{"formula": "aqueous cleavage of the Ge-O bond of GeH(GeH3)2-OH (a cluster model of germanium) by F⁻", "case": "extra explicit waters: 3, etchant: 1 M, mechanism: associative", "xc": "ωB97M-V/SMD//B3LYP-D4", "remark": "this method missed its lab check; rough, as its top isn't a saddle", "gas-phase electronic energy term in the Gibbs free energy barrier ΔG‡ at 25 °C [kJ mol⁻¹]": -7.8, "solvation contribution to the Gibbs free energy of activation (implicit solvent, 25 °C) [kJ mol⁻¹]": 34.9, "ZPE part of the Gibbs barrier (25 °C) [kJ mol⁻¹]": 2.6, "thermal enthalpy component of the free energy barrier at 25 °C [kJ mol⁻¹]": -0.9, "entropic barrier −TΔS‡ at 25 °C [kJ mol⁻¹]": 57.4}
{"formula": "aqueous reaction with reactants SiF(SiH3)3 and H2O and products SiF(OH)(SiH3)2 and SiH4", "case": "in pure water, 1 M undissociated molecules, continuum solvation only", "xc": "ωB97M-V/C-PCM//B3LYP-D4", "remark": "checked against only a few measurements", "reaction free energy at 25 °C [kJ mol⁻¹]": -106.1}
{"formula": "clean Ru(0001) surface", "case": "reaction Hf(NEtMe)4 → Hf(NEtMe)3* + NEtMe* (Hf(NEtMe)4 = tetrakis(ethylmethylamido)hafnium) at a full inhibitor layer of ethanol (bound by EtOH → C2H5O* + ½ H2; 5.7 per nm²), less one molecule per cell,, surface cell area 1.57 nm², p = 10 Pa", "xc": "transition-state theory on optB88-vdW//r2SCAN+rVV10", "remark": "not checked against measurements; a product has no bond to the surface, and might desorb; from a constrained structure, not a true saddle; includes a rearrangement of the surface; the inhibitors move aside, over an unknown barrier; the product can fall back, so it assumes a further step that takes 1 s; with estimated vibrations", "common logarithm of the net per-site reaction rate in s⁻¹ at 150 °C, competition from other reactions ignored": -7.5, "common logarithm of the net per-site reaction rate in s⁻¹ at 250 °C, competition from other reactions ignored": -7.4, "common logarithm of the net per-site reaction rate in s⁻¹ at 350 °C, competition from other reactions ignored": -8.1}
{"formula": "appearance of F⁺ from gaseous IrF5 under electron impact (co-products: IrF4 + 2 e⁻)", "xc": "ωB97M-V//ωB97X-D3(BJ)", "remark": "not checked against measurements; includes a large, rough spin-orbit shift", "thermochemical threshold at 0 K [eV]": 19.31}
{"formula": "a-InGaZnO (In:Ga:Zn = 10:1:1)", "case": "O atom (bonded to 3 In; 3.26 Å from the defect) at an O vacancy holding two H (charge 0; as two H on metals; the missing O was bonded to 3 In and 1 Zn; nearest metals In at 2.1 Å, In at 2.2 Å, Zn at 2.3 Å, In at 3.1 Å and In at 3.2 Å)", "xc": "DFT-r2SCAN", "remark": "such values missed their lab check; a learned potential made the glass", "¹⁷O quadrupole coupling constant (C_Q) [MHz]": 3.76, "EFG asymmetry parameter η": 0.65}
{"formula": "monoclinic Sr3Ge2N2", "sg": "P21/m, #11", "case": "r2SCAN cell and atomic positions, with c > a > b", "xc": "LAK + Boltzmann transport with a constant mean free path", "remark": "the same calculation in r2SCAN missed its lab check; so anisotropic that a polycrystal's value can lie far from the mean; numerically unsure, as it hardly conducts in one direction", "apparent Hall density at T = 295 K based on the magnitude of the average RH [×10²² cm⁻³]": 1.99}
{"formula": "a-In-Zn-O (cation ratio In:Zn = 1:2)", "case": "O vacancy (charge +1)", "xc": "LAK on r2SCAN geometries", "remark": "not checked against measurements; a learned potential made the glass; such forms are almost never the stable ones; most sites may ionize in a larger cell; some sites aren't minima in HSE06", "mean overall electron spin resonance rms line width due to In, Ga and H hyperfine structure across 17 sites [mT]": 182.1, "minimum standard deviation of the full EPR spectrum due to In, Ga and H hyperfine coupling among 17 sites [mT]": 12.3, "σ of the entire EPR pattern (In, Ga and H hfs), max of 17 sites [mT]": 377.9, "1σ scatter over 17 sites in the square root of the second central moment of the full ESR spectrum from In, Ga and H hyperfine splittings [mT]": 104.1}
{"formula": "a-HfO2 (6.7 OH/nm²)", "case": "Cl atom (in Cl3Hf; bonded to Hf, and to Hf of the surface) of the adsorbed product of the step O-H* + HfCl4 → O-HfCl3* + HCl, coverage = 0.84/nm2", "xc": "HSE06 ΔSCF on r2SCAN+rVV10 geometries", "remark": "not checked against measurements; one small patch, and a learned potential made the glass; the product may have lower forms", "Cl 2p3/2 XPS chemical shift referenced to the Cl atom bonded to Hf in the free HfCl4 molecule [eV]": -2.86}